Simulation summary

Within EAM (force field), Fe2 Ni2 Pd1 Pt3 [Cmmm, orthorhombic] is found to have a polycrystalline shear modulus in the Voigt-Reuss-Hill approximation of 54.52 GPa and a Hill-averaged Young's modulus of 150.2 GPa.